Calculated properties

crystal  case  method  remark  integrated s spin density within the atom's PAW sphere [electrons]  np↑ − np↓ within the atomic PAW sphere [electrons]  d-orbital spin population in the atom's PAW sphere [electrons]
amorphous multicomponent oxide with In, Ga and Zn cations in a mole ratio of 2:3:1  Ga atom (neighbours O at 1.88, 1.91 and 1.91 Å; nearest metal Zn at 2.66 Å; 3.56 Å from the defect) with the most spin in its sphere at an O vacancy holding one H (charge 0; as H on metal; the missing O was bonded to 1 In, 2 Ga and 1 Zn; nearest metals Ga at 1.8 Å, Ga at 2.2 Å, In at 2.4 Å, Zn at 2.9 Å and Ga at 3.6 Å)  LAK on r2SCAN geometries  a learned potential made the glass; it may ionize in a larger cell; this form is never the stable one in HSE06  0.152  0.078  0.007